Computed values

When In₇As₅Te₃ (Cm) is calculated with r2SCAN+rVV10, the volume is 30.5 Å³ per atom.
We ran DFT (r2SCAN) on ZrAl2 (Cmmm) and found that its volume is 18.0 Å³ per atom.